Compound, Case, Theory, Remark, Binding energy E_b of the carbon 1s level with respect to the vacuum level of the surface without adsorbates (calibrated to one measured line) [eV]
"fluorinated ZnO(10-10) surface of wurtzite, 11.9 F per nm²", "C atom (bonded to 3 H and N; one of 4 alike) of intact adsorbed SiMe2(NMe2)2, at a coverage of 0.75/nm²", r2SCAN ΔSCF on r2SCAN+rVV10 geometries, "its lab check passed, but had no case like this; the surface is metastable, as it has a lower form; a bond of the surface opens", 291.87
surface-hydroxylated m-ZrO2(-111) (4.5 OH_br/nm²), "C atom (bonded to 3 H and S) of intact adsorbed MeSO3H, at a coverage of 0.75/nm²", PBEsol ΔSCF on r2SCAN+rVV10 geometries, "its lab check passed, but had no case like this; at best metastable, as a reacted form is lower; a bond of the surface opens", 290.42
"a-Si2N2O carrying 1.7 NH2, 3.4 OH and 3.4 NH groups per square nanometre", "C atom (bonded to 3 H and Al; one of 2 alike) of intact adsorbed AlMe2Cl, at a coverage of 0.85/nm²", r2SCAN ΔSCF on r2SCAN+rVV10 geometries, "its lab check passed, but had no case like this; one small patch, and a learned potential made the glass; the surface is metastable, as it has a lower form", 287.94
amorphous HfO2 with 6.7 F per nm², "C atom (bonded to O and Mo; one of 6 alike) of intact adsorbed Mo(CO)6, coverage 0.84 per nm²", PBEsol ΔSCF on r2SCAN+rVV10 geometries, "its lab check passed, but had no case like this; one small patch, and a learned potential made the glass; the surface is metastable, as it has a lower form", 293.32